Calculated properties

According to HISS, a Mn-on-vanadium substitution in L10 RhV (sublattice concentration 1/16) has a DOS near EF (about ±0.4 eV) of 0.529 states/eV per atom.